Computed values

[DLPNO-CCSD(T)/CBS//B3LYP-D4 plus ωB97M-V/SMD solvation] aqueous Si-C bond scission in Si(OH)2F-CH3 (low-k OSG cluster model) by 2 HF, associative route in 1 M pre-associated etchant with 3 extra explicit solvent waters (remark: this method missed its lab check; the change with temperature is unreliable; B3LYP-D4 and ωB97M-V disagree, so the saddle may be misplaced): log10 of the Eyring rate constant per bond (s⁻¹) at 80 °C and 1 M preassociated etchant = -10.1
[r²SCAN-D4/SMD//B3LYP-D4] aqueous cleavage of the Si-H bond of SiH-H on an edge of a ten-atom cage cut from silicon and capped with H, as on a (100) face (a cluster model of silicon) by HF with H3O⁺, reactants plus 3 explicit H2O, preformed etchant complex conc. 1 M, direct non-adduct route (remark: this method missed its lab check; the change with temperature is unreliable): log10 of the Eyring rate constant per bond (s⁻¹) at 80 °C and 1 M preassociated etchant = -2.3
[PBE0-D3(BJ)/SMD//B3LYP-D4] Ge–Ge bond oxidation in GeH2(GeH3)-GeH3 (a germanium cluster model) by Br2 in aqueous solution, one-step oxidation pathway at c_etchant = 1 M, model with 3 additional explicit H₂O (remark: this method missed its lab check; the change with temperature is unreliable; ωB97M-V's barriers for Ge and SiGe are far above those from measured etch rates): log10 of the Eyring rate constant per bond (s⁻¹) at 80 °C and 1 M etchant = 1.1
[PBE0-D3(BJ)/SMD//B3LYP-D4] reaction in which HF cleaves the Sn–N bond of SnF3-NHSn(OH)3, a model fragment of an oxidised tin nitride surface, in an aqueous medium, 3 extra explicit H2O, [etchant] = 1 M, incoming ligand coordinates to the metal first (remark: this method missed its lab check; the change with temperature is unreliable; rough, as its top isn't a saddle; the metal has fewer neighbors than in many solids, so may react far more easily than its film; the metal may hold too few waters; ωB97M-V's barriers on metals are below measured ones; forms with a further bridge, which can be much lower, were left out): log10 of the Eyring rate constant per bond (s⁻¹) at 80 °C and 1 M etchant = -1.3
[ωB97M-V/C-PCM//B3LYP-D4] aqueous acid attack by H3O⁺ on cluster-modeled ScN (Sc(OH)F(H2O)-NHSc(OH)2(H2O)) with hydrolytic Sc-N bond rupture, 3 extra explicit H2O, [etchant] = 1 M, hydrolysis pathway (remark: this method missed its lab check; the change with temperature is unreliable; the metal has fewer neighbors than in many solids, so may react far more easily than its film; the metal may hold too few waters; ωB97M-V's barriers on metals are below measured ones; forms with a further bridge, which can be much lower, were left out): log10 of the Eyring rate constant per bond (s⁻¹) at 80 °C and 1 M etchant = 3.9, log10 of the Eyring rate constant per bond (s⁻¹) at 160 °C and 1 M etchant = 5.4
[PBE0-D3(BJ)/SMD//B3LYP-D4] OH⁻-induced splitting of AlCl2(H2O)-PH2 (AlP model cluster) at its Al–P bond under aqueous conditions, 3 extra explicit H2O, [etchant] = 1 M, hydrolysis pathway (remark: this method missed its lab check; the change with temperature is unreliable; a lower path may exist; the metal has fewer neighbors than in many solids, so may react far more easily than its film; the metal may hold too few waters; ωB97M-V's barriers on metals are below measured ones): log10 of the Eyring rate constant per bond (s⁻¹) at 80 °C and 1 M etchant = 5.1
[r²SCAN-D4/SMD//B3LYP-D4] aqueous cleavage of the Hf-O bond of Hf(OH)3-OTi(OH)3 (a cluster model of doped or mixed HfO2) by acid hydrolysis with H3O⁺, 3 extra explicit H2O, [etchant] = 1 M, hydrolysis pathway (remark: this method missed its lab check; the change with temperature is unreliable; the metal has fewer neighbors than in many solids, so may react far more easily than its film; the metal may hold too few waters; ωB97M-V's barriers on metals are below measured ones; forms with a further bridge, which can be much lower, were left out): log10 of the Eyring rate constant per bond (s⁻¹) at 80 °C and 1 M etchant = 3.6, log10 of the Eyring rate constant per bond (s⁻¹) at 160 °C and 1 M etchant = 5.1
[ωB97M-V/C-PCM//B3LYP-D4] NH2O⁻-induced splitting of Si(OSiH3)3-OH (SiO2 model cluster) at its Si–O bond under aqueous conditions, associative attack at 1 molar etchant, with 3 more water molecules included explicitly (remark: this method missed its lab check; the change with temperature is unreliable): log10 of the Eyring rate constant per bond (s⁻¹) at 80 °C and 1 M etchant = -0.3
[ωB97M-V/C-PCM//B3LYP-D4] the aqueous oxidation of the Ge-Si bond of GeH2F-SiH3 (a cluster model of SiGe) by H2O2, 3 further explicit waters, etchant at 1 mol/L, multistep oxidation (remark: this method missed its lab check; the change with temperature is unreliable; ωB97M-V's barriers for Ge and SiGe are far above those from measured etch rates): log10 of the Eyring rate constant per bond (s⁻¹) at 80 °C and 1 M etchant = -5.0
[r²SCAN-D4/SMD//B3LYP-D4] aqueous acid attack by H3O⁺ on cluster-modeled SiO2 (Si(OH)F2-OSiH3) with hydrolytic Si-O bond rupture, no additional explicit waters, 1 M etchant, associative pathway (remark: this method missed its lab check; the change with temperature is unreliable; with so few waters the barrier may be far off): log10 of the Eyring rate constant per bond (s⁻¹) at 80 °C and 1 M etchant = -2.5, log10 of the Eyring rate constant per bond (s⁻¹) at 160 °C and 1 M etchant = -0.8
[LC-ωPBE-D3(BJ)/SMD//B3LYP-D4] aqueous scission of the Si-Si bond in SiHF-Si by water, assisted by H3PO4, on the edge of a 10-atom silicon cage terminated with H, a cluster model of Si (100), associative attack at 1 molar etchant, with 3 more water molecules included explicitly (remark: this method missed its lab check; the change with temperature is unreliable): log10 of the Eyring rate constant per bond (s⁻¹) at 80 °C and 1 M etchant = -4.1, log10 of the Eyring rate constant per bond (s⁻¹) at 160 °C and 1 M etchant = -3.0
[DLPNO-CCSD(T)/CBS//B3LYP-D4 plus ωB97M-V/SMD solvation] B–O bond cleavage in the borosilicate glass cluster model [BF3-OSiH3]⁻ by OH⁻ in aqueous solution, explicit solvation by 3 extra waters, 1 molar etchant, direct channel, not via an adduct (remark: this method missed its lab check; the change with temperature is unreliable; continuum solvation is poor at so high a charge): log10 of the Eyring rate constant per bond (s⁻¹) at 80 °C and 1 M etchant = -17.3